DFT results

Task: estimate the r2SCAN+rVV10 result for PbZrO4 (I41/a).
Answer: magnetization M 0.00 Bohr magnetons per atom

Task: estimate the r²SCAN result for triclinic V5MgO10 (P-1, #2).
Answer: mass density 4.50 g/cm3, E_compound − E_competing phases 12 meV/atom, cohesive energy (E_coh) 6.05 eV per atom and D(EF) 0.36 per eV per atom

Task: estimate the the study of a defect in HSE06 (with r2SCAN's lattice and size correction) result for a Nb dopant on a Hf site (NbHf) in triclinic ordered Hf0.875Zr0.125O2 (P-1, #2).
Answer: EA − E_VBM of the defect (HSE06) 4.29 eV, min(ET − EV, EC − ET) for the deepest defect level in HSE06 2.10 eV and dopant donor ionisation energy from the conduction-band edge calculated with HSE06 2.10 eV

Task: estimate the r²SCAN result for WSi15C16 (I-43m).
Answer: formation energy per atom -0.16 eV per atom

Task: estimate the r²SCAN result for the (001) surface of Hf14ZrWO32 (P1).
Answer: surface formation energy 1.59 J/m2

Q: What does r2SCAN+rVV10 give for tetragonal InNb (I4/mmm, #139)?
A: The formation energy per atom is -0.05 eV per atom.

Task: estimate the HSE06 result for triclinic V8In7PdO32 (P-1, #2) (remark: the magnetic order is undecided).
Answer: maximum local magnetic moment 0.58 μB and saturation magnetization 0.02 T

Q: What does r²SCAN give for In2SnTe (P4/nmm)?
A: The magnetization M is 0.00 Bohr magnetons per atom.

Task: estimate the QSGW result for B3 AlSb.
Answer: computed bandgap 2.22 eV
Measurements on it find a band gap of 1.65 eV (zincblende).

Task: estimate the r2SCANh result for monoclinic Al24Ga7TlN32 (Cm, #8).
Answer: formation energy per atom -1.34 eV per atom

Task: estimate the the study of a defect (r2SCAN+rVV10, against HSE06's band edges) result for the Fe interstitial (Fe_i) in cubic ordered Mg0.75Cd0.25Te (P-43m, #215).
Answer: mid-gap defect formation energy in the most favourable chemical-potential limit 2.15 eV and formation energy of the interstitial with the Fermi level at midgap, referenced to the pure element 2.15 eV

Q: What does HSE06 give for CsDyHgTe3 (Cmcm) (remark: 4f levels left out)?
A: The computed minimum direct band gap is 1.71 eV and the computed band gap with SOC is 1.48 eV.